With MACE-MPA-0 (machine-learned potential), we obtain for Al4NiPtRh2 (space group R-3m, #166) (remark: doubtful: the cell is unstable against strain in DFT) a shear modulus (VRH average) of 51.20 GPa, a modulus of elasticity (Hill average) of 140.9 GPa, an elastic stiffness c11 of 292.2 GPa, an elastic stiffness c12 of 150.0 GPa, an elastic stiffness c13 of 126.3 GPa and an elastic stiffness c33 of 312.7 GPa.
Calculations on Cu3Pd (space group I4/mmm, #139) with PBEsol yield an intrinsic resistivity at 300 K of 2.1 μΩ cm.
Calculations on LaPd2Al3 (space group P6/mmm) with LDA (VWN) yield a DOS within ~0.2 eV of E_F of 0.477 states/eV per atom.
Calculations on Al2In4N5P (space group P3m1, #156) with PET-MAD-S 1.6 (machine-learned potential) yield an E_form of -0.42 eV per atom.
With PBEsol, we obtain for Sr2B2S5 (space group P1) a Debye temperature Θ_D from the average sound velocity of 240.7 K.
With PET-OMat-S (machine-learned potential), we obtain for Al7MgY2 (space group P-4m2, #115) a lowest ω_opt(Γ) (< 0 if imaginary) of 46.10 cm-1.
Calculations on RhTi4Zr (space group P4/mmm, #123) with TM yield an E_form of -0.27 eV per atom.
Calculations on Na2RuO2Cl4 (space group I4/mmm) with DD-RSH-CAM yield a calculated min. direct gap of 4.680 eV.
With LDA, we obtain for Ta2NbV3Mn6 (space group Cmmm) a calculated bandgap energy of 0.00 eV.
With r²SCAN, we obtain for TiAlGe (space group P-62m) a density of 5.182 g cm⁻³, an average nearest-neighbor distance of 2.545 Å, a lattice parameter a of 6.717 Å, a c-axis lattice parameter of 3.629 Å and a Ti-site bond length averaged over the 11 nearest neighbours of 2.845 Å.
Calculations on GeTi2Zn (space group P4/mmm, #123) with PBEsol yield an E_form of -0.46 eV per atom.
With r²SCANh, we obtain for AuScTe2 (space group R-3m, #166) a calculated min. direct gap of 1.637 eV.
Calculations on CuF2O2Sr2 (space group I4/mmm, #139) with HSE06 yield an E_form of -2.68 eV per atom.
With PET-MAD-S 1.6 (machine-learned potential), we obtain for H8Mg2PdPt (space group C2/m, #12) an E_form of -0.18 eV per atom.
Calculations on K2MgGeSe4 (space group I-42m) (+1.2% biaxial strain in the (110) plane) with PBEsol yield a strain energy of 1.252 meV per atom and a mean in-plane normal stress in the tension-positive convention of 0.627 GPa.
Calculations on GeSi2Sn3 (space group Imm2, #44) with r²SCAN yield a lowest ω_opt(Γ) (< 0 if imaginary) of 50.63 cm-1.
With HISS, we obtain for CsF6GeLi (space group P312, #149) (-3% biaxial strain in the (0001) plane) a calculated min. direct gap of 9.731 eV, a strain energy of 5.456 meV per atom and a mean in-plane normal stress in the tension-positive convention of -1.818 GPa.
With LDA, we obtain for alpha-beryllium monoxide (-1.5% uniaxial strain along [0001]) a calculated bandgap energy of 7.60 eV. When unstrained BeO (P63mc) is measured, the band gap is 10.5 eV.
Calculations on Sc2InAlGaN5 (space group Cm) with r²SCAN+D3(BJ)-ATM yield an electron effective mass of 0.59 m0.
Calculations on Pb2HfSnO6 (space group R3) with HSE06+BSE yield a binding energy of the lowest Q = 0 exciton of 0.604 eV, a lowest optically allowed excitonic transition energy of 3.890 eV and a refractive index at 589 nm including excitonic effects of 2.257.
Calculations on Ca2La2Rh (space group P4/mmm, #123) with r²SCAN yield a density of 4.162 g cm⁻³, an average nearest-neighbor distance of 3.051 Å, a lattice parameter a of 5.570 Å, a c-axis lattice parameter of 5.928 Å and a Rh-site bond length averaged over the 6 nearest neighbours of 2.845 Å.
With LDA, we obtain for AlGaPSb (space group P3m1, #156) (remark: doubtful: it includes the strain energy of another functional's geometry) an E_form of -0.26 eV per atom.
With BEEF-vdW, we obtain for ScRh2Cu (space group P4/mmm) a lowest ω_opt(Γ) (< 0 if imaginary) of 122.8 cm-1.
Calculations on Ag2GeMoN4 (space group I-4, #82) (on the lattice of Na2GeMoN4) with HSE06 yield a calculated bandgap energy of 2.02 eV.
Calculations on alpha-diplatinum silicide (+2% uniaxial strain along [001]) with r²SCAN (remark: without LO-TO splitting) yield a top zone-centre optical mode of 327 cm-1.
With LDA (VWN), we obtain for Zr5Al (space group Cmmm) (on the lattice of Zr5In) (remark: doubtful: the average over energy may be far from the value at the Fermi level itself, and can even change the other way) a DOS within ~0.2 eV of E_F of 1.200 states/eV per atom.
With HISS, we obtain for AlCo3Mn2 (space group Cmmm, #65) (remark: doubtful: the cell isn't fully relaxed) a magnetic moment of 2.29 μB/atom.
With r²SCAN, we obtain for ordered Hg0.75Zn0.25Te (space group Pm, #6) (-2.4% uniaxial strain along [100]) a longest center-to-vertex distance in the Te coordination polyhedron of 2.863 Å and an average lateral strain of 0.637 %.
Calculations on Br2HLu (space group P63/mmc, #194) with LDA+U yield a volume per atom of 19.6 Å3/atom.
With PBEsol, we obtain for C2Hf3MoSi2 (space group P3m1, #156) a B_0 of 190 GPa.
Calculations on GeIKO6 (space group P312, #149) (+2.4% uniaxial strain along [1-100], other dimensions held) with r²SCAN yield a low-frequency dielectric constant of 7.2.
With PBEsol, we obtain for ordered Cs0.5Rb1.5Te (space group P-4m2, #115) a lowest ω_opt(Γ) (< 0 if imaginary) of 43.28 cm-1, a direction-averaged optical dielectric constant of 3.558 and a long-wavelength refractive index n_∞ averaged over polarisation directions of 1.886.